DFT results

La7Co2In2 (Cmmm) by DFT (r2SCAN) -> intraband plasma frequency 2.34 eV, RMS Fermi velocity 2.51 ×10⁵ m/s, λ × ρ_0 25.2 ×10⁻¹⁶ Ω m², minimum unscreened plasma frequency 2.07 eV, largest principal value of ω_p 2.72 eV, resistivity–mean free path product along the best axis 19.5 ×10⁻¹⁶ Ω m²
YbO(OH) (Pnma) by DFT (r2SCAN) -> m*_h,b 1.9 m0, m_h* (∥ a) 4.5 m0, m*_h,∥c 20 m0
monoclinic Na₂Cu₃(SeO₃)₄·4H₂O (P2₁/c) by DFT (r2SCAN) -> hull distance 0.0 meV atom⁻¹, E_coh 3.71 eV atom⁻¹, mass per unit volume 3.69 g/cc
tetragonal Cu₃BSe₄ (I4̄2m) by DFT (r2SCAN) -> average Bader volume of Cu 14.3 Å³, average Bader volume of B 7.0 Å³, average Bader volume of Se 24.6 Å³